CsK2Sb (space group Fm-3m), interstitial H
functional: HSE06 hybrid DFT
(-1/+1) transition level above the valence band: 1.29 eV
(-1/+1) transition level below the conduction band: 0.48 eV

tungstenite (WS<sub>2</sub>) (space group P6<sub>3</sub>/mmc), defect pair of Re replacing W and a S monovacancy
functional: HSE06 hybrid DFT
μ<sub>spin</sub>(q = +1): 0 μB
μ<sub>spin</sub>(q = 0): 1 μB
μ<sub>spin</sub>(q = -1): 0 μB

Si, defect pair of Ga at a substitutional site and interstitial Fe
functional: HSE06 hybrid DFT
remark: at or just beyond a band edge in HSE06
(-1/0) acceptor level above the valence band: 1.22 eV
(-1/0) acceptor level below the conduction band: -0.07 eV

Ba0.25Ca0.75Zn2Si2 (space group I4/mmm), random alloy
functional: r2SCAN meta-GGA
mixing energy per atom (ΔE<sub>mix</sub>): 9.1 meV per atom
alloy interaction parameter: 0.241 eV per shared site
crystallographic density D<sub>x</sub>: 4.50 g/cm3
deviation from Vegard's law, (V − V<sub>Vegard</sub>)/V<sub>Vegard</sub>: 0.2 %

Ge<sub>2</sub>SbTe<sub>4</sub>(001) surface (space group C2/m), Ge-terminated, with Te beneath and, on the other side, Te-terminated, with Sb beneath
functional: r2SCAN+rVV10
mean surface excess energy per unit area: 0.33 J/m^2
average isotropic surface stress (positive = tensile): 0.5 N/m

MgSiTeO<sub>6</sub>(10-12) surface (space group P-31c), terminated by 2 O, with O beneath
functional: r2SCAN meta-GGA
calculated E<sub>g</sub>,surf: 2.24 eV

Y<sub>6</sub>PdTe<sub>2</sub>(001) surface (space group Pnma), Te-terminated, with Y and Y beneath
functional: r2SCAN+rVV10
surface formation energy: 1.00 J/m^2

Sr3CaIrO6 (space group R-3c), (02-21) surface, ending in O over SrCaO (out of SrCaO2) and O, from the bulk band edges
functional: r2SCAN meta-GGA
electron affinity: 2.79 eV

ordered CdSn<sub>0.5</sub>Si<sub>0.5</sub>As<sub>2</sub> (space group I-4), C replacing As, in the growth environment that most promotes this defect
functional: r2SCAN+rVV10 with HSE06 band edges
ΔH<sub>f</sub> (E<sub>F</sub> = E<sub>VBM</sub> + E<sub>g</sub>/2): 2.76 eV

Na<sub>4</sub>MgTeO<sub>6</sub> (space group C2), Mg monovacancy, in the growth environment that most promotes this defect
functional: r2SCAN with HSE06 band edges
formation energy at the VBM for charge state +3: 2.29 eV
formation energy at the VBM for charge state +2: 2.42 eV
formation energy at the VBM for charge state -1: 5.07 eV
formation energy at the VBM for charge state -2: 7.71 eV

chalcopyrite CdSiAs2 (space group I-42d), interstitial Si, in the growth that favours it most
functional: r2SCAN with HSE06 band edges
ΔH<sub>f</sub> (E<sub>F</sub> = E<sub>VBM</sub> + E<sub>g</sub>/2): 3.40 eV

CaCoNiSi<sub>2</sub>(101) surface (space group I-4m2), Ni-terminated, with Si beneath
functional: r2SCAN meta-GGA
work function: 4.96 eV